Simulation summary

crystal & space group & case & theory & result \\
\hline
rhombohedral ordered Si$_{2.5}$Ge$_{0.5}$C$_{2}$ & No. 160 & - & rVV10 & formation energy -0.01 eV per atom \\
cubic TiHfLaKO$_{6}$ & No. 216 & at 4 GPa & PBEsol & volume 12.4 Å³ per atom \\